Simulation summary

formula; symmetry; case; functional; remark; result
Y2TiN2 (yttrium titanium nitride); Cm, no. 8; -; r²SCAN; -; mean atomic volume 15.6 Å³/atom
CrAgAl2 intermetallic; P4/mmm, no. 123; -; r²SCAN; -; "density 5.13 g/cc; decomposition energy (negative if stable) 288 meV per atom; cohesive energy (E_coh) 3.26 eV/atom; density of states at the Fermi level 0.44 per eV per atom"
MnAlGe2 (manganese aluminum germanide); Cmcm, no. 63; -; r²SCAN; -; bulk modulus B 79 GPa
BeSc2GaZrN5; P3m1; -; r²SCAN; -; mean atomic volume 11.1 Å³/atom
NbMoMn3P5 (niobium molybdenum manganese phosphide); Pmn2_1, no. 31; -; r²SCAN+rVV10; the magnetic order is undecided; net magnetic moment μ 0.26 μB per atom
Hf2SnO2 (hafnium tin oxide); I4/mmm, no. 139; (102) facet; r²SCAN; -; work function φ 3.61 eV
Na4Li2Co2O5 (sodium lithium cobalt oxide); P4_2/mnm, no. 136; -; r²SCAN+U; -; net magnetic moment μ 0.00 μB per atom
VSn intermetallic; P-1, no. 2; -; r²SCAN; -; "density 7.48 g/cc; cohesive energy (E_coh) 4.01 eV/atom; density of states at the Fermi level 0.545 per eV per atom"
LiBC2O6; C2, no. 5; -; HSE; -; computed minimum direct band gap 8.20 eV
V5W2B4C5; P-6m2; no spin; r²SCAN; -; mean atomic volume 8.8 Å³/atom
Sr2TiSiO6; P2_12_12_1, no. 19; -; r²SCAN+rVV10; -; formation energy -3.37 eV/atom
Ti2ON2; Ibca, no. 73; -; r²SCANh; -; net magnetic moment μ 0.00 μB per atom